DFT results

At the r2SCAN level, Cu$_2$PtO$_5$ in C2/c, no. 15 shows a sizes of spin moments (with spin-orbit coupling, Cu) of 0.82 μB.
At the r2SCAN level, FeIr$_3$ in Cmmm, no. 65 shows a sizes of spin moments (with spin-orbit coupling, Fe) of 3.25 μB.
At the r2SCAN level, GdBi$_2$O$_4$Br in P4/mmm, no. 123 shows a sizes of spin moments (with spin-orbit coupling, Gd) of 6.86 μB.
At the r2SCAN+rVV10 level, PuCaNa₂Se₄ in P2/m shows a sizes of spin moments (with spin-orbit coupling, Pu) of 3.98 μB.
At the r2SCAN level, Li$_2$PaPuO$_6$ in R-3, no. 148 shows a sizes of spin moments (with spin-orbit coupling, Pu) of 2.56 μB and a net spin moment (with spin-orbit coupling) of 2.84 μB per formula unit.
At the r2SCAN level, YSc$_2$ZrSb$_2$ in I4mm, no. 107 shows a sizes of spin moments (with spin-orbit coupling, Sc) of 0.42 μB and a net spin moment (with spin-orbit coupling) of 1.45 μB per formula unit.
According to r2SCAN+rVV10, K$_2$U$_2$PuSe$_6$ in C2/m, no. 12 has a sizes of spin moments (with spin-orbit coupling, U) of 2.20 μB and a sizes of spin moments (with spin-orbit coupling, Pu) of 4.69 μB.
At the r2SCAN level, Sr2PtN2 in I4/mmm shows a sizes of spin moments (with spin-orbit coupling, Pt) of 0.51 μB and a sizes of spin moments (with spin-orbit coupling, N) of 0.40 μB.
According to r2SCAN, TiCuAu in I4mm, no. 107 has a sizes of spin moments (with spin-orbit coupling, Ti) of 0.56 μB.
According to r2SCAN, Mo$_2$NiPt in Pmm2, no. 25 has a sizes of spin moments (with spin-orbit coupling, Ni) of 0.23 μB and a net spin moment (with spin-orbit coupling) of 0.26 μB per formula unit.
At the r2SCAN level, Mn$_3$Am$_2$Sb$_4$S$_{12}$ in C2/m, no. 12 shows a sizes of spin moments (with spin-orbit coupling, Mn) of 4.15 μB and a sizes of spin moments (with spin-orbit coupling, Am) of 5.93 μB.
According to r2SCAN+rVV10, Ba$_2$BePaS$_5$ in P2$_1$, no. 4 has a sizes of spin moments (with spin-orbit coupling, Pa) of 0.82 μB.
At the r2SCAN+U level, Fr$_2$KMo$_3$F$_{12}$ in R-3m, no. 166 shows a sizes of spin moments (with spin-orbit coupling, Mo) of 1.69 μB and a net spin moment (with spin-orbit coupling) of 3.00 μB per formula unit.
At the r2SCAN+U level, RbNpVO$_6$ in C2, no. 5 shows a sizes of spin moments (with spin-orbit coupling, Np) of 0.75 μB and a net spin moment (with spin-orbit coupling) of 0.93 μB per formula unit.
According to r2SCAN, BaCoIrGe$_2$ in I-4m2, no. 119 has a sizes of spin moments (with spin-orbit coupling, Co) of 0.48 μB.
At the r2SCAN level, ScNpZrO$_6$ in P4$_2$nm, no. 102 shows a sizes of spin moments (with spin-orbit coupling, Np) of 1.70 μB and a net spin moment (with spin-orbit coupling) of 1.88 μB per formula unit.
At the r2SCAN level, AgCrHfSe4 in Imma shows a sizes of spin moments (with spin-orbit coupling, Cr) of 2.97 μB.
According to r2SCAN, ScCo$_2$Sb in Fm-3m, no. 225 has a sizes of spin moments (with spin-orbit coupling, Sc) of 0.21 μB, a sizes of spin moments (with spin-orbit coupling, Co) of 1.27 μB and a net spin moment (with spin-orbit coupling) of 2.00 μB per formula unit.
At the r2SCAN level, FePd$_4$Au$_3$ in P4/mmm, no. 123 shows a sizes of spin moments (with spin-orbit coupling, Fe) of 3.58 μB, a sizes of spin moments (with spin-orbit coupling, Pd) of 0.18 μB and a net spin moment (with spin-orbit coupling) of 4.20 μB per formula unit.
According to r2SCAN, CoUS3 in Pnma has a sizes of spin moments (with spin-orbit coupling, Co) of 1.15 μB, a sizes of spin moments (with spin-orbit coupling, U) of 1.70 μB and a net spin moment (with spin-orbit coupling) of 2.89 μB per formula unit.
According to r2SCAN, PuRuB$_2$ in Pnma, no. 62 has a sizes of spin moments (with spin-orbit coupling, Pu) of 3.95 μB, a sizes of spin moments (with spin-orbit coupling, Ru) of 0.22 μB and a net spin moment (with spin-orbit coupling) of 4.07 μB per formula unit.
At the r2SCAN+U level, TlNiTeO$_6$ in P4$_2$nm, no. 102 shows a sizes of spin moments (with spin-orbit coupling, Ni) of 1.42 μB.
According to r2SCAN, NbMnIrGa in F-43m has a sizes of spin moments (with spin-orbit coupling, Mn) of 3.46 μB.
According to r2SCAN, La$_5$In$_2$Sn$_2$ in Cmce, no. 64 has a sizes of spin moments (with spin-orbit coupling, La) of 0.11 μB and a net spin moment (with spin-orbit coupling) of 1.43 μB per formula unit.